Relaxed structures from a DFT study of C substituting for Si at the coincidence interface of Si-terminated CoSi2(111) with N-terminated wurtzite AlN(000-1)

They can include metastable forms and reference structures, such as a clean host or a free molecule. Learned potentials proposed many of the starting structures, and made any amorphous part.

A slab (Al52CCo36N52Si71, net moment 8 μB), relaxed in r2SCAN with the first 53 atoms held:
212
Lattice="11.2757 0 0 -5.6379 9.765 0 0 0 33.66" pbc="T T F"
N 0.176 6.709 13.651
N 9.715 0.719 13.846
N 4.488 2.232 13.799
N 7.559 2.936 13.782
N -0.649 3.712 13.794
N 2.351 4.533 13.793
N 5.415 5.24 13.789
N -2.798 5.924 13.778
N 3.19 7.514 13.79
N 6.253 8.213 13.85
N -2.012 8.928 13.806
N 0.988 9.7 13.783
N 1.488 1.466 13.862
Al 6.229 1.706 14.346
Al 3.259 0.918 14.441
Al 9.303 2.517 14.44
Al 4.09 4 14.354
Al 7.144 4.7 14.353
Al -1.04 5.482 14.376
Al 1.856 6.281 14.371
Al 4.889 6.96 14.434
Al -0.272 8.388 14.364
Al 1.117 3.248 14.46
Al -3.301 7.631 14.463
Al 2.716 9.279 14.459
Al 0.179 0.21 14.569
Si 2.111 7.807 16.637
Si -1.71 7.852 16.642
Si 2.057 1.276 16.737
Si 9.616 1.294 16.721
Si 0.177 4.501 16.654
Si 5.817 7.832 16.716
Si 5.848 1.311 16.752
Si 3.943 4.515 16.758
Si 7.682 4.557 16.756
Co 0.189 6.721 16.759
Co 0.189 0.208 17.189
Co 3.943 0.233 17.203
Co 7.775 0.165 17.151
Co -1.701 3.445 17.211
Co 1.996 3.418 17.222
Co 3.966 6.725 17.178
Co -3.564 6.808 17.154
Co 5.824 3.458 17.36
Si -1.681 5.663 17.95
Si 2.048 5.628 17.963
Si 0.211 8.884 17.974
Si 7.712 2.344 18.084
Si 0.158 2.354 18.128
Si 3.924 2.384 18.12
Si 5.842 5.656 18.052
Si -3.567 8.929 18.094
Si 3.972 8.88 18.094
N 3.216 0.968 6.536
N 9.28 2.466 6.5
N -1.122 5.465 6.548
N 4.951 6.968 6.5
N -0.26 8.471 6.538
N 0.176 0.207 6.617
N 6.244 1.714 6.627
N 1.04 3.209 6.615
N 4.081 3.968 6.551
N 7.111 4.719 6.625
N 1.91 6.225 6.621
N -3.29 7.731 6.614
N 2.782 9.23 6.613
Al 9.705 0.783 6.947
Al 4.462 2.233 6.928
Al -0.749 3.72 6.897
Al 5.327 5.244 6.912
Al 0.121 6.737 6.909
Al 3.281 7.458 6.939
Al 6.202 8.173 6.949
Al -1.95 9.019 6.908
Al 1.001 9.681 6.95
Al 1.532 1.44 6.964
Al 7.609 2.947 6.953
Al 2.391 4.451 6.957
Al -2.806 5.96 6.95
N 9.731 0.691 8.893
N 1.466 1.464 8.903
N 4.523 2.202 8.908
N 7.544 2.968 8.904
N -0.668 3.696 8.881
N 2.34 4.465 8.896
N 5.394 5.22 8.901
N -2.875 5.972 8.891
N 0.197 6.716 8.888
N 3.206 7.483 8.886
N 6.259 8.24 8.895
N -2.011 8.961 8.887
N 1.062 9.745 8.892
Al -1.113 5.453 9.343
Al -0.262 8.475 9.348
Al 0.181 0.21 9.448
Al 3.212 0.951 9.395
Al 6.247 1.719 9.431
Al 9.299 2.458 9.382
Al 1.045 3.213 9.432
Al 4.093 3.964 9.385
Al 7.111 4.718 9.427
Al 1.918 6.223 9.403
Al 4.954 6.976 9.385
Al -3.296 7.723 9.428
Al 2.784 9.229 9.428
N 3.204 0.952 11.349
N 9.299 2.456 11.333
N 4.084 3.975 11.339
N -1.12 5.448 11.282
N 1.931 6.23 11.312
N 4.948 6.987 11.337
N -0.27 8.48 11.29
N 2.777 9.241 11.349
N 0.181 0.21 11.376
N 6.243 1.711 11.357
N 1.065 3.21 11.357
N 7.126 4.71 11.351
N -3.302 7.707 11.353
Al 0.175 6.718 11.764
Al 9.723 0.714 11.908
Al 1.482 1.459 11.917
Al 4.498 2.216 11.862
Al 7.564 2.951 11.86
Al -0.674 3.714 11.854
Al 2.351 4.488 11.864
Al 5.39 5.232 11.856
Al -2.832 5.955 11.854
Al 3.211 7.489 11.862
Al 6.249 8.222 11.911
Al -1.998 8.958 11.861
Al 1.026 9.711 11.857
Si 7.719 0.201 19.544
Si -3.571 6.738 19.534
Si 0.188 6.722 19.484
Si 3.953 6.724 19.542
Si 0.187 0.206 19.562
Si 3.941 0.216 19.561
Si -1.696 3.456 19.559
Si 2.049 3.455 19.573
Si 5.824 3.467 19.65
Co -1.672 5.648 20.223
Co 2.05 5.649 20.232
Co 0.193 8.869 20.233
Co -3.566 8.892 20.336
Co 3.947 8.886 20.337
Co 0.179 2.374 20.359
Co 3.914 2.365 20.39
Co 7.731 2.353 20.367
Co 5.832 5.675 20.354
Si 2.051 1.285 21.149
Si 5.827 1.271 21.076
Si 9.592 1.282 21.144
Si 0.186 4.567 21.076
Si 3.933 4.568 21.069
Si 7.726 4.559 21.063
Si -1.673 7.796 21.074
Si 2.056 7.795 21.078
Si 5.83 7.822 21.136
Si 0.183 2.426 22.602
Si -1.678 5.643 22.563
Si 2.056 5.646 22.57
Si -3.516 8.86 22.582
Si 0.193 8.877 22.569
Si 3.908 8.868 22.588
Si 3.886 2.347 22.69
Si 7.757 2.349 22.675
Si 5.827 5.704 22.666
Co 5.821 1.28 23.374
Co 0.189 4.566 23.372
Co 3.935 4.562 23.369
Co 7.718 4.56 23.362
Co -1.673 7.796 23.37
Co 2.058 7.801 23.373
Co 1.857 1.167 23.505
Co 9.773 1.181 23.503
Co 5.833 8.049 23.496
C 0.168 0.221 23.557
Si -1.686 3.475 24.148
Si 2.059 3.472 24.149
Si 5.828 3.467 24.132
Si -3.558 6.723 24.146
Si 3.942 6.728 24.147
Si 3.948 0.198 24.152
Si 7.698 0.2 24.153
Si 0.192 6.721 24.179
Co 0.183 0.214 25.422
Si 5.824 1.279 25.678
Si 0.187 4.576 25.673
Si 3.929 4.563 25.674
Si 7.72 4.563 25.669
Si 5.826 7.721 25.746
Si -1.67 7.795 25.671
Si 2.047 7.798 25.673
Si 2.142 1.339 25.752
Si 9.503 1.344 25.754
Co -1.701 3.462 26.448
Co 2.076 3.458 26.447
Co 5.825 3.469 26.424
Co -3.583 6.719 26.445
Co 3.959 6.72 26.447
Co 3.943 0.222 26.451
Co 7.706 0.225 26.454
Co 0.189 6.722 26.485
Si 0.186 2.383 26.92
Si -3.57 8.89 26.922
Si 3.945 8.892 26.923
Si 3.986 2.405 27.093
Si 7.663 2.408 27.098
Si -1.692 5.639 27.127
Si 2.068 5.637 27.127
Si 5.827 5.593 27.094
Si 0.187 8.89 27.131

A slab (Al52CCo36N52Si71, net moment 8 μB), relaxed in r2SCAN with the first 53 atoms held:
212
Lattice="11.2757 0 0 -5.6379 9.765 0 0 0 33.66" pbc="T T F"
N 0.176 6.709 13.651
N 9.715 0.719 13.846
N 4.488 2.232 13.799
N 7.559 2.936 13.782
N -0.649 3.712 13.794
N 2.351 4.533 13.793
N 5.415 5.24 13.789
N -2.798 5.924 13.778
N 3.19 7.514 13.79
N 6.253 8.213 13.85
N -2.012 8.928 13.806
N 0.988 9.7 13.783
N 1.488 1.466 13.862
Al 6.229 1.706 14.346
Al 3.259 0.918 14.441
Al 9.303 2.517 14.44
Al 4.09 4 14.354
Al 7.144 4.7 14.353
Al -1.04 5.482 14.376
Al 1.856 6.281 14.371
Al 4.889 6.96 14.434
Al -0.272 8.388 14.364
Al 1.117 3.248 14.46
Al -3.301 7.631 14.463
Al 2.716 9.279 14.459
Al 0.179 0.21 14.569
Si 2.111 7.807 16.637
Si -1.71 7.852 16.642
Si 2.057 1.276 16.737
Si 9.616 1.294 16.721
Si 0.177 4.501 16.654
Si 5.817 7.832 16.716
Si 5.848 1.311 16.752
Si 3.943 4.515 16.758
Si 7.682 4.557 16.756
Co 0.189 6.721 16.759
Co 0.189 0.208 17.189
Co 3.943 0.233 17.203
Co 7.775 0.165 17.151
Co -1.701 3.445 17.211
Co 1.996 3.418 17.222
Co 3.966 6.725 17.178
Co -3.564 6.808 17.154
Co 5.824 3.458 17.36
Si -1.681 5.663 17.95
Si 2.048 5.628 17.963
Si 0.211 8.884 17.974
Si 7.712 2.344 18.084
Si 0.158 2.354 18.128
Si 3.924 2.384 18.12
Si 5.842 5.656 18.052
Si -3.567 8.929 18.094
Si 3.972 8.88 18.094
N 3.216 0.968 6.537
N 9.28 2.467 6.5
N 4.081 3.968 6.55
N -1.122 5.465 6.548
N 4.951 6.968 6.501
N -0.26 8.471 6.538
N 0.176 0.207 6.617
N 6.244 1.714 6.627
N 1.04 3.209 6.616
N 7.111 4.719 6.625
N 1.91 6.225 6.622
N -3.29 7.731 6.614
N 2.782 9.23 6.613
Al 9.705 0.783 6.947
Al 4.462 2.234 6.927
Al -0.749 3.721 6.897
Al 5.327 5.243 6.912
Al 0.121 6.737 6.909
Al 3.281 7.458 6.939
Al 6.202 8.173 6.949
Al -1.95 9.019 6.909
Al 1.001 9.681 6.95
Al 1.532 1.44 6.965
Al 7.609 2.947 6.953
Al 2.391 4.451 6.957
Al -2.806 5.96 6.951
N 9.731 0.691 8.894
N 1.466 1.464 8.904
N 4.523 2.202 8.908
N 7.544 2.968 8.904
N -0.668 3.696 8.882
N 2.34 4.465 8.897
N 5.394 5.22 8.901
N -2.875 5.973 8.891
N 0.197 6.716 8.888
N 3.206 7.483 8.887
N 6.26 8.24 8.896
N -2.011 8.961 8.888
N 1.063 9.745 8.892
Al -1.113 5.453 9.343
Al -0.262 8.475 9.348
Al 0.181 0.21 9.448
Al 3.212 0.951 9.394
Al 6.247 1.719 9.431
Al 9.299 2.458 9.382
Al 1.045 3.213 9.432
Al 4.093 3.964 9.384
Al 7.111 4.718 9.427
Al 1.918 6.223 9.403
Al 4.954 6.976 9.384
Al -3.296 7.723 9.428
Al 2.784 9.229 9.428
N 3.204 0.952 11.349
N 9.299 2.456 11.333
N 4.084 3.975 11.339
N -1.12 5.448 11.282
N 1.931 6.23 11.313
N 4.948 6.987 11.337
N -0.27 8.48 11.29
N 2.778 9.241 11.349
N 0.181 0.21 11.377
N 6.243 1.711 11.357
N 1.065 3.21 11.358
N 7.126 4.71 11.352
N -3.302 7.707 11.354
Al 0.175 6.718 11.764
Al 9.723 0.715 11.907
Al 1.483 1.459 11.916
Al 4.498 2.216 11.861
Al 7.564 2.951 11.859
Al -0.674 3.714 11.855
Al 2.351 4.488 11.864
Al 5.39 5.232 11.855
Al -2.831 5.955 11.854
Al 3.211 7.489 11.862
Al 6.249 8.222 11.909
Al -1.998 8.958 11.862
Al 1.026 9.711 11.857
Si 7.713 0.202 19.542
Si -3.57 6.733 19.532
Si 0.188 6.721 19.476
Si 3.951 6.718 19.538
Si 0.188 0.208 19.596
Si 3.947 0.217 19.559
Si -1.7 3.462 19.557
Si 2.054 3.462 19.57
Si 5.824 3.466 19.626
Co -1.67 5.651 20.231
Co 2.047 5.651 20.241
Co 0.192 8.865 20.243
Co 7.718 2.361 20.333
Co 5.832 5.657 20.315
Co 0.18 2.397 20.384
Co 3.93 2.373 20.355
Co -3.549 8.883 20.362
Co 3.931 8.876 20.359
Si 2.061 1.29 21.105
Si 5.828 1.287 21.066
Si 9.585 1.285 21.102
Si 0.186 4.567 21.107
Si 3.947 4.561 21.059
Si 7.711 4.552 21.051
Si -1.678 7.799 21.103
Si 2.062 7.799 21.105
Si 5.83 7.809 21.092
Si -1.731 5.618 22.513
Si 2.103 5.622 22.521
Si 0.193 8.926 22.526
Si 3.954 2.387 22.643
Si 7.702 2.383 22.628
Si 5.828 5.636 22.616
Si 0.188 2.451 22.685
Si -3.513 8.864 22.671
Si 3.899 8.864 22.67
Co 2.069 1.302 23.397
Co 5.828 1.279 23.364
Co 9.585 1.299 23.394
Co 3.937 4.565 23.359
Co 7.716 4.559 23.352
Co 5.831 7.808 23.386
Co 0.186 4.807 23.461
C 0.202 6.739 23.518
Co -1.482 7.684 23.459
Co 1.873 7.693 23.463
Si 3.953 0.208 24.144
Si 7.706 0.211 24.145
Si -1.69 3.477 24.141
Si 2.069 3.479 24.145
Si 5.829 3.468 24.133
Si -3.564 6.72 24.14
Si 3.951 6.724 24.141
Si 0.19 0.212 24.152
Co 0.194 6.73 25.379
Si 2.083 1.309 25.697
Si 5.829 1.313 25.665
Si 9.574 1.308 25.694
Si 0.191 4.477 25.722
Si 3.962 4.55 25.66
Si 7.694 4.55 25.656
Si 5.83 7.797 25.688
Si -1.759 7.852 25.722
Si 2.146 7.854 25.725
Co 0.192 0.216 26.44
Co 3.943 0.201 26.443
Co 7.715 0.202 26.444
Co -1.673 3.474 26.439
Co 2.054 3.474 26.441
Co 5.829 3.471 26.43
Co -3.558 6.739 26.439
Co 3.943 6.738 26.44
Si -1.686 5.644 26.911
Si 2.065 5.646 26.91
Si 0.191 8.886 26.911
Si 0.19 2.348 27.097
Si 3.952 2.388 27.096
Si 7.706 2.389 27.097
Si 5.831 5.637 27.096
Si -3.602 8.914 27.1
Si 3.986 8.915 27.099

A slab (Al52CCo36N52Si71, net moment 8 μB), relaxed in r2SCAN with the first 53 atoms held:
212
Lattice="11.2757 0 0 -5.6379 9.765 0 0 0 33.66" pbc="T T F"
N 0.176 6.709 13.651
N 9.715 0.719 13.846
N 4.488 2.232 13.799
N 7.559 2.936 13.782
N -0.649 3.712 13.794
N 2.351 4.533 13.793
N 5.415 5.24 13.789
N -2.798 5.924 13.778
N 3.19 7.514 13.79
N 6.253 8.213 13.85
N -2.012 8.928 13.806
N 0.988 9.7 13.783
N 1.488 1.466 13.862
Al 6.229 1.706 14.346
Al 3.259 0.918 14.441
Al 9.303 2.517 14.44
Al 4.09 4 14.354
Al 7.144 4.7 14.353
Al -1.04 5.482 14.376
Al 1.856 6.281 14.371
Al 4.889 6.96 14.434
Al -0.272 8.388 14.364
Al 1.117 3.248 14.46
Al -3.301 7.631 14.463
Al 2.716 9.279 14.459
Al 0.179 0.21 14.569
Si 2.111 7.807 16.637
Si -1.71 7.852 16.642
Si 2.057 1.276 16.737
Si 9.616 1.294 16.721
Si 0.177 4.501 16.654
Si 5.817 7.832 16.716
Si 5.848 1.311 16.752
Si 3.943 4.515 16.758
Si 7.682 4.557 16.756
Co 0.189 6.721 16.759
Co 0.189 0.208 17.189
Co 3.943 0.233 17.203
Co 7.775 0.165 17.151
Co -1.701 3.445 17.211
Co 1.996 3.418 17.222
Co 3.966 6.725 17.178
Co -3.564 6.808 17.154
Co 5.824 3.458 17.36
Si -1.681 5.663 17.95
Si 2.048 5.628 17.963
Si 0.211 8.884 17.974
Si 7.712 2.344 18.084
Si 0.158 2.354 18.128
Si 3.924 2.384 18.12
Si 5.842 5.656 18.052
Si -3.567 8.929 18.094
Si 3.972 8.88 18.094
N 3.216 0.968 6.537
N 9.28 2.467 6.5
N -1.122 5.465 6.548
N 4.951 6.968 6.5
N -0.26 8.471 6.538
N 0.175 0.207 6.617
N 6.244 1.714 6.627
N 1.04 3.209 6.616
N 4.081 3.968 6.55
N 7.111 4.719 6.625
N 1.91 6.225 6.621
N -3.29 7.731 6.614
N 2.782 9.23 6.613
Al 9.705 0.783 6.947
Al 4.462 2.233 6.928
Al -0.749 3.721 6.897
Al 5.327 5.244 6.912
Al 0.121 6.737 6.909
Al 3.281 7.458 6.939
Al 6.202 8.173 6.949
Al -1.95 9.019 6.909
Al 1.001 9.681 6.95
Al 1.532 1.44 6.964
Al 7.609 2.947 6.953
Al 2.391 4.451 6.957
Al -2.806 5.96 6.95
N 9.731 0.691 8.893
N 1.466 1.464 8.904
N 4.523 2.202 8.908
N 7.544 2.968 8.904
N -0.668 3.696 8.882
N 2.339 4.465 8.897
N 5.394 5.22 8.901
N -2.875 5.972 8.891
N 0.197 6.716 8.888
N 3.206 7.483 8.887
N 6.259 8.24 8.896
N -2.011 8.961 8.887
N 1.062 9.745 8.892
Al -1.113 5.453 9.343
Al -0.262 8.475 9.348
Al 0.181 0.21 9.448
Al 3.212 0.951 9.394
Al 6.247 1.719 9.431
Al 9.299 2.458 9.382
Al 1.044 3.213 9.432
Al 4.093 3.964 9.385
Al 7.111 4.718 9.427
Al 1.917 6.223 9.403
Al 4.954 6.976 9.384
Al -3.296 7.723 9.428
Al 2.784 9.229 9.428
N 3.204 0.952 11.349
N 9.299 2.456 11.333
N 4.084 3.975 11.34
N -1.12 5.448 11.282
N 1.931 6.23 11.313
N 4.948 6.986 11.337
N -0.27 8.48 11.29
N 2.777 9.241 11.349
N 0.181 0.21 11.376
N 6.243 1.71 11.357
N 1.065 3.21 11.358
N 7.126 4.71 11.351
N -3.302 7.707 11.353
Al 0.175 6.718 11.764
Al 9.723 0.714 11.908
Al 1.482 1.459 11.916
Al 4.498 2.216 11.862
Al 7.564 2.951 11.86
Al -0.674 3.714 11.854
Al 2.351 4.488 11.864
Al 5.39 5.232 11.856
Al -2.832 5.955 11.854
Al 3.211 7.489 11.862
Al 6.249 8.222 11.91
Al -1.998 8.958 11.861
Al 1.026 9.711 11.857
Si 7.723 0.195 19.543
Si -3.57 6.736 19.531
Si 0.189 6.726 19.48
Si 3.955 6.721 19.538
Si 0.188 0.225 19.565
Si 3.936 0.211 19.561
Si 5.826 3.421 19.648
Si -1.698 3.462 19.556
Si 2.052 3.459 19.57
Co -1.676 5.657 20.223
Co 2.056 5.657 20.232
Co 0.193 8.868 20.231
Co 5.834 5.624 20.304
Co -3.579 8.903 20.346
Co 3.958 8.896 20.343
Co 3.898 2.342 20.408
Co 7.752 2.329 20.388
Co 0.179 2.4 20.359
Si 5.83 7.766 21.03
Si 5.828 1.262 21.078
Si 0.187 4.607 21.067
Si 3.934 4.56 21.064
Si 7.729 4.552 21.058
Si -1.685 7.81 21.069
Si 2.066 7.807 21.073
Si 2.017 1.279 21.186
Si 9.633 1.272 21.187
Si 0.187 2.572 22.573
Si 5.83 5.551 22.613
Si -1.685 5.684 22.563
Si 2.067 5.683 22.569
Si -3.614 8.871 22.628
Si 0.192 8.898 22.566
Si 3.998 8.867 22.625
Si 3.854 2.333 22.698
Si 7.798 2.332 22.684
Co 5.831 7.722 23.311
Co 5.828 1.295 23.383
Co 3.902 4.506 23.363
Co 7.758 4.502 23.359
Co 0.19 4.645 23.376
Co -1.698 7.859 23.356
Co 2.08 7.859 23.359
Co 10.03 1.144 23.59
Co 1.628 1.152 23.587
C -5.442 9.566 23.799
Si 5.831 3.482 24.147
Si -3.542 6.688 24.093
Si 3.929 6.69 24.095
Si 3.899 0.232 24.154
Si 7.759 0.233 24.154
Si -1.647 3.497 24.176
Si 2.029 3.499 24.177
Si 0.191 6.796 24.171
Co 0.193 0.338 25.642
Si 5.831 7.818 25.579
Si 5.83 1.358 25.692
Si 3.936 4.624 25.667
Si 7.724 4.623 25.664
Si 0.192 4.67 25.682
Si -1.674 7.881 25.658
Si 2.058 7.884 25.66
Si 2.14 1.448 25.792
Si 9.523 1.451 25.794
Co 3.938 0.309 26.436
Co 7.724 0.311 26.436
Co 5.83 3.554 26.433
Co -3.584 6.81 26.383
Co 3.97 6.812 26.384
Co -1.69 3.568 26.475
Co 2.075 3.566 26.475
Co 0.193 6.823 26.478
Si -3.628 8.981 26.877
Si 4.013 8.982 26.877
Si 0.192 2.477 26.993
Si 5.831 5.707 27.042
Si 3.988 2.486 27.121
Si 7.674 2.488 27.123
Si -1.701 5.747 27.111
Si 2.087 5.747 27.11
Si 0.195 8.984 27.123

A slab (Al52CCo36N52Si71, net moment 8 μB), relaxed in r2SCAN with the first 53 atoms held:
212
Lattice="11.2757 0 0 -5.6379 9.765 0 0 0 33.66" pbc="T T F"
N 0.176 6.709 13.651
N 9.715 0.719 13.846
N 4.488 2.232 13.799
N 7.559 2.936 13.782
N -0.649 3.712 13.794
N 2.351 4.533 13.793
N 5.415 5.24 13.789
N -2.798 5.924 13.778
N 3.19 7.514 13.79
N 6.253 8.213 13.85
N -2.012 8.928 13.806
N 0.988 9.7 13.783
N 1.488 1.466 13.862
Al 6.229 1.706 14.346
Al 3.259 0.918 14.441
Al 9.303 2.517 14.44
Al 4.09 4 14.354
Al 7.144 4.7 14.353
Al -1.04 5.482 14.376
Al 1.856 6.281 14.371
Al 4.889 6.96 14.434
Al -0.272 8.388 14.364
Al 1.117 3.248 14.46
Al -3.301 7.631 14.463
Al 2.716 9.279 14.459
Al 0.179 0.21 14.569
Si 2.111 7.807 16.637
Si -1.71 7.852 16.642
Si 2.057 1.276 16.737
Si 9.616 1.294 16.721
Si 0.177 4.501 16.654
Si 5.817 7.832 16.716
Si 5.848 1.311 16.752
Si 3.943 4.515 16.758
Si 7.682 4.557 16.756
Co 0.189 6.721 16.759
Co 0.189 0.208 17.189
Co 3.943 0.233 17.203
Co 7.775 0.165 17.151
Co -1.701 3.445 17.211
Co 1.996 3.418 17.222
Co 3.966 6.725 17.178
Co -3.564 6.808 17.154
Co 5.824 3.458 17.36
Si -1.681 5.663 17.95
Si 2.048 5.628 17.963
Si 0.211 8.884 17.974
Si 7.712 2.344 18.084
Si 0.158 2.354 18.128
Si 3.924 2.384 18.12
Si 5.842 5.656 18.052
Si -3.567 8.929 18.094
Si 3.972 8.88 18.094
N 3.216 0.968 6.536
N 9.279 2.467 6.5
N 4.081 3.968 6.55
N -1.122 5.465 6.547
N 4.951 6.968 6.5
N -0.26 8.471 6.539
N 0.175 0.207 6.617
N 6.244 1.714 6.627
N 1.04 3.209 6.615
N 7.111 4.72 6.625
N 1.909 6.225 6.621
N -3.29 7.731 6.614
N 2.782 9.23 6.613
Al 9.705 0.783 6.947
Al 4.462 2.233 6.927
Al -0.749 3.721 6.897
Al 5.327 5.244 6.912
Al 0.121 6.737 6.909
Al 3.281 7.458 6.939
Al 6.201 8.173 6.949
Al -1.95 9.019 6.909
Al 1.001 9.681 6.949
Al 1.532 1.44 6.964
Al 7.608 2.947 6.953
Al 2.391 4.451 6.957
Al -2.806 5.96 6.951
N 9.731 0.691 8.893
N 1.466 1.464 8.903
N 4.523 2.202 8.908
N 7.544 2.968 8.904
N -0.668 3.697 8.881
N 2.339 4.465 8.896
N 5.394 5.22 8.901
N -2.875 5.972 8.891
N 0.196 6.716 8.888
N 3.206 7.483 8.886
N 6.259 8.24 8.895
N -2.011 8.961 8.887
N 1.062 9.745 8.892
Al -1.113 5.453 9.343
Al -0.262 8.475 9.348
Al 0.181 0.21 9.448
Al 3.211 0.951 9.395
Al 6.247 1.719 9.431
Al 9.299 2.458 9.382
Al 1.044 3.213 9.432
Al 4.093 3.964 9.385
Al 7.111 4.718 9.427
Al 1.917 6.223 9.403
Al 4.954 6.976 9.384
Al -3.296 7.723 9.428
Al 2.784 9.23 9.428
N 3.203 0.952 11.349
N 9.299 2.456 11.333
N 4.084 3.975 11.339
N -1.12 5.448 11.282
N 1.931 6.23 11.312
N 4.948 6.987 11.337
N -0.27 8.48 11.29
N 2.777 9.241 11.349
N 0.181 0.21 11.376
N 6.243 1.711 11.357
N 1.065 3.21 11.357
N 7.126 4.71 11.352
N -3.302 7.707 11.353
Al 0.175 6.718 11.764
Al 9.722 0.714 11.907
Al 1.482 1.459 11.917
Al 4.498 2.216 11.862
Al 7.564 2.951 11.859
Al -0.674 3.714 11.854
Al 2.351 4.488 11.864
Al 5.39 5.232 11.856
Al -2.832 5.955 11.854
Al 3.211 7.489 11.862
Al 6.249 8.222 11.91
Al -1.998 8.959 11.862
Al 1.026 9.711 11.857
Si 7.715 0.198 19.548
Si 0.184 6.725 19.479
Si 3.955 6.722 19.54
Si -3.573 6.764 19.548
Si 0.188 0.208 19.566
Si 3.94 0.217 19.559
Si 2.049 3.448 19.568
Si -1.692 3.452 19.569
Si 5.813 3.452 19.639
Co 2.042 5.648 20.22
Co -1.675 5.661 20.219
Co 0.187 8.863 20.238
Co 7.713 2.357 20.346
Co 5.837 5.659 20.317
Co 3.953 8.883 20.332
Co 0.192 2.36 20.378
Co 3.912 2.357 20.391
Co -3.569 8.932 20.383
Si 3.938 4.572 21.033
Si 7.728 4.556 21.05
Si 5.828 1.262 21.099
Si 9.579 1.278 21.125
Si 0.175 4.561 21.054
Si -1.688 7.805 21.099
Si 2.066 7.805 21.075
Si 5.832 7.806 21.12
Si 2.058 1.304 21.233
Si 2.061 5.667 22.531
Si 7.706 2.334 22.648
Si -1.702 5.651 22.559
Si 5.854 5.652 22.625
Si 0.196 8.852 22.569
Si 3.937 8.853 22.62
Si 0.179 2.357 22.653
Si 3.946 2.351 22.668
Si -3.555 8.928 22.68
Co 7.726 4.534 23.343
Co 0.162 4.563 23.331
Co 3.962 4.569 23.313
Co 5.814 1.235 23.403
Co 9.587 1.249 23.43
Co -1.704 7.809 23.404
Co 2.062 7.782 23.371
Co 5.844 7.817 23.43
Co 2.059 1.361 23.782
Si 2.067 3.622 23.961
Si 0.141 0.169 24.128
Si -1.693 3.441 24.137
Si 5.842 3.444 24.099
Si 0.182 6.702 24.143
Si 3.958 6.707 24.13
Si 3.987 0.17 24.202
Si 7.703 0.161 24.166
Si -3.564 6.679 24.18
C 2.738 1.293 25.556
Si 0.201 4.457 25.636
Si 3.943 4.454 25.614
Si 7.732 4.459 25.644
Si 5.869 1.157 25.709
Si 9.681 1.179 25.722
Si -1.652 7.697 25.703
Si 2.07 7.718 25.658
Si 5.909 7.864 25.75
Co 1.126 0.557 26.136
Co 2.075 3.012 26.109
Co -1.676 3.353 26.441
Co 5.835 3.37 26.384
Co 0.231 6.595 26.425
Co 4.01 6.622 26.416
Co 3.85 0.126 26.495
Co 7.774 0.14 26.472
Co -3.566 6.596 26.485
Si 4.028 2.313 27.022
Si 2.103 5.447 26.988
Si 5.856 5.496 27.015
Si 7.698 2.333 27.055
Si 0.156 2.369 27.09
Si -1.672 5.524 27.073
Si 3.841 8.699 27.144
Si 0.199 8.791 27.124
Si -3.452 8.606 27.278
